Computed values

HSE06 run on a-Al2O3-coated a-In3GaZn2O8, added N atom (bonded to 4 In at 2.09 to 2.17 Å; 6.8 Å into the amorphous In3GaZn2O8 from the interface) at an O vacancy with added N (charge -1; 6.8 Å into the amorphous In3GaZn2O8 from the interface) in a stack (remark: one small model of the interface; includes a wider rearrangement of the stack) finished: net charge on N from ground-state IAO population analysis = -0.94 e